Relaxed structures from a DFT study of interstitial O near the interface of orthorhombic Hf0.5Zr0.5O2(100) on amorphous SiO2

They can include metastable forms and reference structures, such as a clean host or a free molecule. Learned potentials proposed many of the starting structures, and made any amorphous part.

A periodic cell (Hf25O175Si37Zr25, charge -1, net moment 1 μB), relaxed in r2SCAN:
262
Lattice="11.3069 0 0 0.0483 11.343 0 0 0 25.8547" pbc="T T T"
O 11.003 10.425 0.048
O 2.815 6.101 0.056
O 6.717 1.116 0.184
O 9.301 1.942 0.29
O 0.319 6.774 0.284
O 4.698 7.823 0.276
O 7.142 8.819 0.28
O 4.85 4.216 0.448
O 2.592 11.18 0.522
Zr 2.408 1.906 0.913
Zr 9.091 4.14 0.948
Hf 1.068 4.999 0.957
Zr 0.06 8.681 1.031
Zr 4.579 5.979 1.273
Hf 3.444 9.471 1.264
Zr 6.813 10.724 1.267
Hf 10.516 0.657 1.38
Hf 5.865 2.835 1.364
Hf 8.235 7.439 1.379
O 8.772 10.773 1.744
O 4.242 1.655 1.834
O 10.903 3.691 1.819
O 6.544 6.268 1.844
O 1.855 8.399 2.015
O 7.661 3.35 2.421
O 5.305 10.123 2.429
O 0.94 1.134 2.508
O 2.006 3.455 2.466
O 9.937 7.948 2.516
O 3.175 5.617 2.628
O 8.861 5.641 2.576
O 11.071 10.256 2.65
O 6.482 1.044 2.756
O 4.161 7.935 2.751
O 0.683 6.085 2.955
O 7.489 8.695 2.981
O 9.777 1.645 3.127
O 5.281 4.035 3.056
O 3.007 10.689 3.069
Zr 4.619 0.558 3.641
Zr 0.245 2.883 3.623
Zr 7.034 5.144 3.639
Zr 2.406 7.342 3.686
Zr 9.29 9.729 3.657
Hf 7.959 1.831 4.007
Hf 3.412 4.095 4
Hf 10.287 6.346 3.984
Hf 5.66 8.611 3.981
Hf 1.222 10.929 3.999
O 3.471 2.006 4.474
O 10.297 4.267 4.517
O 5.817 6.549 4.494
O 1.246 8.836 4.545
O 8.087 11.11 4.532
O 5.055 10.357 5.046
O 0.489 1.32 5.066
O 7.293 3.584 5.063
O 2.763 5.805 5.136
O 9.568 8.131 5.051
O 1.663 3.578 5.249
O 8.455 5.867 5.22
O 6.152 1.317 5.333
O 3.936 8.093 5.312
O 10.708 10.423 5.258
O 4.674 4.263 5.735
O 0.19 6.551 5.708
O 6.947 8.828 5.707
O 2.465 11.112 5.737
O 9.142 2.035 5.782
Zr 2.3 1.83 6.3
Zr 9.098 4.115 6.287
Zr 4.576 6.353 6.301
Zr 0.066 8.663 6.266
Zr 6.854 10.911 6.283
Hf 10.358 0.661 6.614
Hf 8.129 7.451 6.587
Hf 3.644 9.703 6.623
Hf 5.857 2.904 6.663
Hf 1.35 5.156 6.66
O 6.433 6.256 7.124
O 4.136 1.763 7.204
O 10.943 3.99 7.172
O 1.917 8.584 7.156
O 8.676 10.851 7.185
O 0.816 1.152 7.618
O 7.618 3.461 7.736
O 3.133 5.679 7.713
O 9.886 7.979 7.655
O 5.401 10.258 7.673
O 8.783 5.713 7.849
O 11.032 10.241 7.83
O 4.272 8.005 7.896
O 6.533 1.18 7.987
O 1.988 3.415 7.958
O 9.76 1.771 8.445
O 5.233 3.984 8.436
O 0.741 6.284 8.356
O 7.512 8.583 8.351
O 3.061 10.843 8.397
Zr 6.94 5.252 8.921
Zr 2.496 7.459 8.892
Zr 9.213 9.764 8.892
Zr 4.746 0.667 8.969
Zr 0.171 2.909 8.962
Hf 1.21 10.851 9.148
Hf 10.202 6.457 9.189
Hf 5.696 8.734 9.299
Hf 7.925 1.96 9.355
Hf 3.418 4.072 9.359
O 5.685 6.636 9.702
O 1.196 8.793 9.667
O 10.301 4.386 9.834
O 3.529 1.998 10.008
O 8.28 11.304 9.991
O 0.637 1.238 10.12
O 2.718 5.853 10.28
O 9.601 8.188 10.255
O 5.152 10.491 10.272
O 7.294 3.733 10.429
O 8.403 6.013 10.413
O 10.708 10.413 10.374
O 6.183 1.488 10.641
O 3.885 8.238 10.575
O 1.593 3.572 10.654
O 11.304 6.577 11.037
O 7.014 8.977 10.968
O 4.654 4.328 11.068
O 2.249 10.855 11.14
O 9.156 2.236 11.162
Zr 2.177 1.575 11.527
Zr 9.039 4.311 11.504
Zr 4.45 6.436 11.469
Zr 0.136 8.702 11.465
Hf 9.981 0.439 11.678
Zr 6.743 10.99 11.691
Hf 1.223 5.293 11.869
Hf 8.238 7.593 11.852
Hf 5.899 3.072 12.114
O 6.387 6.41 12.174
O 1.829 8.257 12.315
Hf 3.354 9.54 12.323
O 10.858 4.017 12.538
O 0.264 1.501 12.611
O 8.465 11.136 12.62
O 2.999 5.828 12.858
O 9.889 8.219 12.908
O 3.466 0.992 12.987
O 8.779 5.84 13.008
O 10.977 10.366 12.966
O 5.177 10.403 13.108
O 6.082 1.293 13.15
O 7.442 3.836 13.242
O 4.615 7.769 13.214
O 1.88 3.285 13.303
Si 0.265 2.883 13.424
O 4.523 3.436 13.588
Si 6.109 7.272 13.591
O 7.296 8.318 13.559
Si 4.797 0.518 13.796
O 0.788 5.872 13.802
Si 10.34 9.316 14.041
Si 7.808 5.179 14.153
O 2.714 9.882 14.2
Si 2.269 6.136 14.347
Si 3.157 3.519 14.405
O 6.49 6.05 14.636
O 0.311 8.746 14.837
O 10.989 2.649 14.865
O 2.881 4.895 15.2
O 2.536 7.454 15.216
Si 1.883 8.943 15.199
O 9.212 9.635 15.161
O 4.771 0.671 15.424
O 2.87 2.356 15.5
O 8.7 4.979 15.481
O 0.363 0.251 15.979
Si 11.055 1.722 16.186
Si 4.119 1.833 16.38
O 9.55 7.355 16.412
O 5.085 3.149 16.533
O 9.516 1.517 16.632
Si 9.228 8.938 16.641
Si 9.443 5.769 16.695
O 1.802 9.538 16.726
O 10.836 4.997 17.002
Si 0.562 10.477 17.175
O 0.564 2.599 17.269
O 7.532 3.068 17.318
O 7.801 9.101 17.45
O 10.465 9.663 17.424
Si 6.071 3.579 17.741
O 3.706 1.399 17.89
Si 8.721 2.157 17.882
Si 11.127 3.795 18.067
O 6.132 5.162 18.112
O 8.68 5.593 18.091
O 0.879 11.326 18.52
O 8.082 0.957 18.738
O 9.779 3.099 18.685
Si 7.09 8.879 18.926
O 5.601 2.754 19.048
Si 7.378 5.788 18.985
O 0.767 4.306 19.239
O 5.478 9.017 19.227
O 7.336 7.347 19.344
Si 4.292 1.855 19.354
O 1.285 6.897 19.634
O 7.812 9.935 19.913
Si 8.465 0.039 20.01
Si 0.344 10.95 20.007
O 0.59 9.374 20.099
O 10.088 11.227 20.089
O 4.745 0.544 20.154
Si 1.185 5.42 20.3
O 3.338 2.697 20.369
O 7.531 4.961 20.353
O 3.093 8.68 20.445
Si 1.55 8.198 20.577
Si 4.696 8.763 20.659
O 2.651 5.125 20.891
O 0.988 0.451 21.173
O 5.121 4.414 21.216
O 8.006 0.813 21.323
Si 3.604 3.942 21.411
O 5.194 7.416 21.407
O 0.13 5.448 21.536
Si 4.69 0.161 21.738
Si 6.656 4.589 21.657
O 5.07 9.933 21.716
O 1.015 7.833 22.06
O 7.242 3.213 22.234
O 3.265 0.455 22.362
Si 7.25 1.625 22.459
Si 1.691 0.665 22.611
O 5.757 1.035 22.578
O 6.707 5.788 22.749
Si 0.423 6.488 22.757
Si 5.544 6.911 22.91
O 3.387 3.675 22.986
O 1.403 2.161 23.163
O 4.277 6.22 23.641
O 1.627 5.93 23.679
O 10.41 6.686 23.652
O 1.269 10.945 23.715
O 8.093 1.398 23.82
O 6.065 8.146 23.83
Si 2.52 2.895 24.119
O 2.98 8.278 24.091
Si 2.887 6.679 24.385
O 3.403 1.862 24.963
Si 7.914 1.94 25.307
Si 10.172 6.444 25.257
Si 5.731 8.739 25.287
Si 1.255 10.869 25.34
O 1.846 3.637 25.462
O 10.653 4.794 25.529
O 7.414 3.447 25.628
O 1.733 9.207 25.597
O 5.168 10.207 25.645
O 0.684 1.156 25.801
O 8.62 5.922 25.815
O 9.671 8.011 25.799

A periodic cell (Hf25O175Si37Zr25, charge -1, net moment 1 μB), relaxed in r2SCAN:
262
Lattice="11.3069 0 0 0.0483 11.343 0 0 0 25.8547" pbc="T T T"
Hf 3.171 9.159 0.15
O 10.703 10.499 0.065
O 6.665 1.108 0.194
O 4.956 7.654 0.219
O 2.438 11.054 0.216
O 9.252 1.982 0.3
O 7.301 8.871 0.255
O 4.88 4.188 0.413
O 0.755 6.882 0.523
Zr 2.376 1.766 0.885
Zr 9.077 4.152 0.978
Hf 1.269 4.991 1.123
Zr 0.036 8.754 1.067
Zr 4.642 5.929 1.302
Zr 6.765 10.721 1.306
Hf 10.426 0.693 1.426
Hf 5.854 2.832 1.371
Hf 8.231 7.401 1.423
O 2.017 8.449 1.739
O 4.208 1.665 1.808
O 10.921 3.684 1.773
O 6.627 6.203 1.86
O 8.685 10.821 1.853
O 7.659 3.39 2.419
O 2.988 5.546 2.431
O 0.87 1.116 2.475
O 1.991 3.361 2.5
O 8.927 5.639 2.53
O 9.928 7.956 2.512
O 5.396 10.128 2.552
O 11.038 10.254 2.646
O 6.448 1.113 2.762
O 4.298 7.665 2.782
O 5.231 4.158 3.011
O 0.69 6.105 3.027
O 7.505 8.593 2.987
O 2.974 10.886 3.148
O 9.737 1.69 3.154
Zr 4.568 0.543 3.64
Zr 0.209 2.877 3.626
Zr 2.463 7.38 3.571
Zr 7.054 5.163 3.668
Zr 9.257 9.723 3.687
Hf 7.912 1.833 4.033
Hf 3.384 4.097 3.983
Hf 10.297 6.358 4.007
Hf 5.631 8.623 3.983
Hf 1.221 10.938 3.99
O 1.242 8.818 4.445
O 3.511 2.065 4.526
O 10.288 4.278 4.512
O 5.883 6.545 4.558
O 8.069 11.117 4.551
O 2.786 5.845 5.034
O 0.481 1.332 5.056
O 7.268 3.591 5.061
O 9.565 8.127 5.052
O 5.026 10.386 5.106
O 1.648 3.603 5.249
O 8.468 5.864 5.221
O 3.931 8.124 5.286
O 10.69 10.417 5.261
O 6.173 1.329 5.375
O 4.654 4.281 5.733
O 0.175 6.561 5.734
O 6.953 8.849 5.699
O 9.139 2.048 5.792
O 2.409 11.114 5.789
Zr 0.071 8.666 6.248
Zr 2.296 1.842 6.302
Zr 9.095 4.112 6.3
Zr 4.576 6.37 6.274
Zr 6.836 10.919 6.306
Hf 10.351 0.665 6.614
Hf 1.347 5.17 6.641
Hf 8.111 7.457 6.587
Hf 3.638 9.722 6.631
Hf 5.827 2.916 6.671
O 6.422 6.268 7.142
O 1.911 8.573 7.126
O 4.121 1.765 7.228
O 10.942 4.008 7.17
O 8.67 10.872 7.199
O 0.8 1.172 7.623
O 9.885 7.991 7.641
O 7.599 3.468 7.732
O 3.117 5.697 7.671
O 5.398 10.261 7.708
O 8.777 5.719 7.848
O 11.033 10.246 7.821
O 4.266 8.013 7.889
O 6.515 1.188 8.015
O 1.984 3.425 7.96
O 7.507 8.588 8.35
O 9.751 1.789 8.445
O 5.216 3.996 8.443
O 0.739 6.282 8.358
O 3.056 10.842 8.416
Zr 6.93 5.258 8.922
Zr 2.491 7.457 8.878
Zr 9.211 9.768 8.886
Zr 4.737 0.666 8.993
Zr 0.168 2.917 8.962
Hf 1.2 10.862 9.143
Hf 10.2 6.46 9.179
Hf 5.687 8.738 9.307
Hf 7.918 1.962 9.358
Hf 3.409 4.068 9.366
O 5.678 6.642 9.708
O 1.197 8.797 9.652
O 10.294 4.393 9.829
O 3.522 2.003 10.028
O 8.283 11.31 10.002
O 0.63 1.245 10.123
O 9.599 8.188 10.246
O 2.72 5.854 10.269
O 5.136 10.49 10.301
O 7.284 3.732 10.425
O 8.395 6.016 10.407
O 10.704 10.416 10.363
O 3.879 8.238 10.578
O 6.178 1.483 10.665
O 1.586 3.578 10.662
O 11.304 6.582 11.029
O 7.014 8.982 10.967
O 4.647 4.327 11.079
O 2.232 10.855 11.147
O 9.153 2.242 11.161
Zr 0.138 8.706 11.448
Zr 2.163 1.573 11.539
Zr 9.031 4.312 11.494
Zr 4.446 6.435 11.473
Hf 9.969 0.441 11.668
Zr 6.736 10.988 11.71
Hf 8.235 7.593 11.844
Hf 1.215 5.3 11.87
Hf 5.886 3.064 12.122
O 6.385 6.408 12.174
O 1.824 8.256 12.312
Hf 3.347 9.541 12.318
O 10.852 4.026 12.532
O 0.249 1.506 12.611
O 8.462 11.145 12.63
O 2.988 5.831 12.862
O 9.892 8.216 12.893
O 10.978 10.366 12.947
O 3.452 0.981 12.997
O 8.776 5.839 12.997
O 5.168 10.391 13.117
O 6.062 1.288 13.178
O 7.436 3.831 13.231
O 4.613 7.759 13.223
O 1.868 3.279 13.32
Si 0.248 2.889 13.422
O 4.513 3.435 13.599
Si 6.112 7.268 13.591
O 7.295 8.318 13.554
Si 4.777 0.5 13.811
O 0.779 5.873 13.808
Si 10.339 9.318 14.019
Si 7.809 5.17 14.139
O 2.71 9.878 14.204
Si 3.149 3.518 14.416
Si 2.26 6.14 14.352
O 6.505 6.049 14.639
O 0.301 8.757 14.836
O 10.948 2.657 14.855
O 9.202 9.636 15.128
O 2.874 4.899 15.206
O 2.516 7.456 15.231
Si 1.872 8.95 15.206
O 4.726 0.62 15.443
O 2.873 2.359 15.517
O 8.719 4.937 15.45
O 0.343 0.255 15.932
Si 11.062 1.734 16.176
Si 4.096 1.791 16.401
O 9.536 7.339 16.365
O 5.126 3.05 16.565
Si 9.208 8.92 16.594
O 9.547 1.519 16.687
Si 9.455 5.751 16.65
O 1.769 9.562 16.733
O 10.863 5.019 16.984
Si 0.505 10.491 17.143
O 0.605 2.626 17.224
O 7.563 2.99 17.444
O 7.776 9.077 17.388
O 10.428 9.649 17.401
Si 6.078 3.469 17.8
O 3.642 1.381 17.913
Si 8.807 2.14 17.976
Si 11.195 3.823 18.043
O 8.667 5.548 18.023
O 6.106 5.062 18.126
O 0.674 0.063 18.467
O 9.874 3.124 18.716
O 8.261 0.927 18.875
Si 7.374 5.724 18.928
Si 7.13 8.837 18.886
O 5.585 2.628 19.093
O 0.872 4.357 19.18
O 7.304 7.285 19.252
O 5.548 9.07 19.257
Si 4.222 1.803 19.392
O 1.385 6.939 19.633
O 7.965 9.808 19.864
O 0.828 9.47 20.048
Si 0.401 11.007 20.004
Si 8.593 11.268 20.106
O 4.551 0.464 20.208
O 7.586 4.898 20.288
Si 1.288 5.449 20.267
O 10.157 11.126 20.348
O 3.332 2.699 20.421
O 3.228 8.614 20.546
Si 1.662 8.231 20.584
Si 4.826 8.766 20.707
O 2.743 5.15 20.888
O 1.112 0.615 21.045
O 5.191 4.354 21.229
O 7.897 0.568 21.411
Si 3.656 3.947 21.443
O 5.417 7.422 21.382
O 0.223 5.475 21.497
Si 6.745 4.501 21.603
Si 4.612 0.128 21.803
O 5.149 9.936 21.787
O 1.025 7.902 22.044
O 7.346 3.106 22.116
O 3.193 0.289 22.513
Si 7.207 1.544 22.458
Si 1.634 0.726 22.573
O 5.655 1.11 22.564
O 6.867 5.69 22.697
Si 0.487 6.524 22.715
Si 5.724 6.835 22.863
O 3.424 3.698 23.023
O 1.437 2.226 23.146
O 4.413 6.13 23.487
O 10.399 6.636 23.544
O 1.71 6.01 23.626
O 0.907 11.08 23.572
O 8.025 1.361 23.841
O 6.296 8.03 23.806
Si 2.543 2.916 24.148
Si 3.074 6.615 24.284
O 3.213 8.218 24.255
O 3.395 1.838 24.965
Si 9.903 6.398 25.063
Si 5.928 8.636 25.249
Si 0.901 10.925 25.202
Si 7.862 1.936 25.318
O 1.225 9.239 25.28
O 1.846 3.611 25.508
O 5.169 10.049 25.515
O 7.388 3.445 25.633
O 8.438 5.88 25.637
O 10.733 5.151 25.719
O 0.55 1.177 25.781
O 2.994 6.034 25.802
O 9.815 7.836 25.822

A periodic cell (Hf25O175Si37Zr25, charge -1, net moment 1 μB), relaxed in r2SCAN:
262
Lattice="11.3069 0 0 0.0483 11.343 0 0 0 25.8547" pbc="T T T"
O 8.681 5.865 0.025
O 10.82 10.497 0.033
O 5.064 9.982 0.121
O 6.687 1.045 0.211
O 3.043 6.028 0.231
O 9.266 1.902 0.279
O 5.885 7.231 0.26
O 0.295 6.748 0.38
O 2.522 11.201 0.384
O 4.895 4.124 0.476
Zr 2.409 1.903 0.857
Zr 9.104 4.049 0.954
Hf 1.082 4.966 0.976
Hf 7.936 7.547 1.034
Zr 11.217 8.698 1.005
Hf 3.195 9.426 1.016
Zr 6.779 10.642 1.336
Hf 10.47 0.676 1.412
Hf 5.895 2.73 1.41
Zr 4.82 5.803 1.433
O 4.194 1.611 1.833
O 10.963 3.572 1.765
O 8.749 10.829 1.829
O 6.899 5.964 1.981
O 1.73 8.351 1.985
O 2.039 3.453 2.443
O 0.941 1.098 2.507
O 7.669 3.248 2.455
O 9.761 7.833 2.456
O 4.201 7.957 2.489
O 5.353 10.202 2.63
O 11.026 10.196 2.64
O 3.266 5.622 2.718
O 7.372 8.717 2.75
O 6.415 1.092 2.814
O 9.08 5.261 2.777
O 5.28 4.051 3.047
O 0.722 6.037 2.977
O 2.952 10.649 3.022
O 9.792 1.646 3.168
Zr 4.563 0.525 3.65
Zr 0.293 2.827 3.6
Zr 2.458 7.346 3.575
Zr 9.228 9.666 3.605
Zr 7.072 5.061 3.762
Hf 5.597 8.636 3.939
Hf 7.955 1.772 4.024
Hf 3.403 4.098 4.039
Hf 10.331 6.389 3.969
Hf 1.206 10.869 3.983
O 5.784 6.534 4.426
O 3.44 2.012 4.502
O 10.282 4.257 4.477
O 1.205 8.768 4.525
O 8.057 11.054 4.527
O 9.545 8.115 5.037
O 0.494 1.292 5.063
O 7.3 3.498 5.12
O 5.005 10.351 5.121
O 1.629 3.58 5.241
O 2.735 5.82 5.162
O 3.909 8.097 5.205
O 10.683 10.396 5.246
O 8.46 5.835 5.254
O 6.15 1.275 5.381
O 6.943 8.797 5.624
O 4.689 4.262 5.735
O 0.137 6.518 5.741
O 2.432 11.082 5.728
O 9.16 2.013 5.798
Zr 2.281 1.813 6.294
Zr 9.079 4.084 6.335
Zr 4.56 6.364 6.261
Zr 0.056 8.644 6.25
Zr 6.835 10.873 6.287
Hf 10.36 0.627 6.6
Hf 8.115 7.439 6.578
Hf 3.629 9.694 6.622
Hf 5.84 2.867 6.687
Hf 1.353 5.161 6.659
O 10.933 3.975 7.144
O 6.418 6.234 7.1
O 1.913 8.544 7.133
O 4.113 1.742 7.216
O 8.666 10.842 7.183
O 0.805 1.137 7.63
O 9.87 7.966 7.647
O 3.146 5.665 7.717
O 5.393 10.242 7.704
O 7.609 3.445 7.753
O 4.276 7.989 7.846
O 11.029 10.221 7.827
O 1.974 3.408 7.949
O 8.767 5.7 7.858
O 6.513 1.172 8.017
O 7.492 8.58 8.316
O 9.752 1.769 8.45
O 5.228 3.96 8.447
O 0.743 6.27 8.363
O 3.046 10.82 8.388
Zr 6.923 5.244 8.918
Zr 2.497 7.449 8.875
Zr 9.202 9.758 8.884
Zr 4.73 0.653 8.986
Zr 0.161 2.897 8.959
Hf 1.196 10.853 9.149
Hf 10.197 6.452 9.18
Hf 5.685 8.735 9.295
Hf 7.92 1.949 9.368
Hf 3.406 4.068 9.351
O 5.679 6.635 9.687
O 1.2 8.79 9.653
O 10.294 4.38 9.821
O 3.509 1.99 10.003
O 8.27 11.298 9.986
O 0.606 1.236 10.142
O 9.599 8.182 10.241
O 2.714 5.849 10.277
O 5.122 10.48 10.304
O 7.287 3.732 10.436
O 8.398 6.01 10.405
O 10.7 10.407 10.366
O 3.88 8.227 10.544
O 1.584 3.572 10.644
O 6.175 1.48 10.662
O 7.019 8.979 10.939
O 11.299 6.576 11.03
O 4.647 4.323 11.067
O 2.247 10.867 11.134
O 9.153 2.238 11.168
Zr 2.169 1.586 11.531
Zr 9.039 4.314 11.498
Zr 4.45 6.429 11.459
Zr 0.143 8.698 11.451
Hf 10.001 0.448 11.674
Zr 6.749 10.99 11.701
Hf 8.243 7.596 11.835
Hf 1.226 5.299 11.863
Hf 5.906 3.078 12.124
O 6.39 6.41 12.163
O 1.841 8.265 12.297
Hf 3.37 9.548 12.29
O 10.859 4.029 12.536
O 0.26 1.519 12.647
O 8.478 11.14 12.611
O 3 5.844 12.852
O 9.893 8.231 12.893
O 10.995 10.374 12.947
O 3.481 1.028 12.974
O 8.789 5.854 12.992
O 5.175 10.418 13.113
O 6.094 1.305 13.17
O 7.457 3.849 13.246
O 4.623 7.778 13.193
O 1.893 3.317 13.282
Si 0.277 2.914 13.437
O 7.295 8.337 13.53
O 4.539 3.468 13.598
Si 6.117 7.28 13.575
Si 4.796 0.534 13.798
O 0.788 5.897 13.793
Si 10.347 9.331 14.02
Si 7.832 5.196 14.148
O 2.72 9.907 14.164
Si 2.268 6.165 14.337
Si 3.162 3.554 14.395
O 6.517 6.073 14.631
O 0.319 8.772 14.823
O 11.062 2.744 14.909
O 9.22 9.656 15.137
O 2.881 4.927 15.194
O 2.541 7.486 15.201
Si 1.892 8.977 15.173
O 4.75 0.689 15.426
O 2.861 2.39 15.485
O 8.749 5.007 15.463
O 0.396 0.336 15.981
Si 11.101 1.809 16.227
Si 4.101 1.861 16.371
O 9.594 7.388 16.399
O 5.08 3.166 16.53
O 9.553 1.599 16.642
Si 9.257 8.967 16.62
Si 9.469 5.804 16.687
O 1.816 9.592 16.694
O 10.854 5.046 17.058
Si 0.581 10.534 17.15
O 0.583 2.669 17.348
O 7.529 3.1 17.322
O 7.83 9.114 17.427
O 10.484 9.72 17.392
Si 6.061 3.591 17.746
O 3.662 1.443 17.877
Si 8.73 2.205 17.889
O 8.652 5.631 18.048
Si 11.124 3.858 18.145
O 6.109 5.173 18.128
O 0.844 0.033 18.5
O 8.093 0.984 18.72
O 9.763 3.151 18.721
Si 7.121 8.902 18.902
O 5.589 2.747 19.041
Si 7.371 5.809 18.969
O 5.51 9.07 19.18
Si 4.259 1.875 19.342
O 7.335 7.367 19.335
O 0.698 4.385 19.366
O 1.277 6.959 19.692
O 7.86 9.949 19.886
Si 8.475 0.07 19.996
Si 0.353 11.007 19.983
O 4.654 0.535 20.122
O 0.584 9.428 20.068
O 10.102 11.303 20.091
O 7.569 4.962 20.321
O 3.347 2.72 20.391
Si 1.29 5.486 20.365
O 3.118 8.765 20.394
Si 1.577 8.292 20.571
Si 4.727 8.811 20.607
O 2.829 5.202 20.734
O 1.028 0.498 21.134
O 7.976 0.827 21.304
O 5.202 4.369 21.27
O 5.202 7.441 21.331
Si 3.657 3.991 21.388
Si 4.664 0.185 21.712
Si 6.737 4.614 21.66
O 5.108 9.97 21.677
O 0.469 5.506 21.761
O 1.112 8.008 22.098
O 7.343 3.252 22.259
O 3.251 0.384 22.409
Si 7.239 1.656 22.441
O 5.709 1.141 22.496
Si 1.676 0.676 22.602
O 6.798 5.872 22.682
Si 5.622 6.988 22.84
Si 0.628 6.672 22.892
O 3.31 3.799 22.953
O 1.419 2.179 23.137
O 4.383 6.271 23.603
O 10.551 6.689 23.704
O 6.061 8.29 23.693
O 1.145 10.982 23.68
O 8.024 1.35 23.819
O 1.84 6.435 23.92
Si 2.523 2.938 24.082
Si 3.234 6.756 24.65
O 3.415 1.904 24.916
O 3.813 8.236 25.095
Si 5.644 8.615 25.244
Si 7.867 1.874 25.312
Si 10.215 6.399 25.29
Si 1.075 10.912 25.309
O 1.86 3.681 25.418
O 10.686 4.75 25.534
O 1.487 9.253 25.578
O 7.396 3.387 25.653
O 9.633 7.98 25.706
O 0.617 1.197 25.801
O 7.258 9.149 25.819
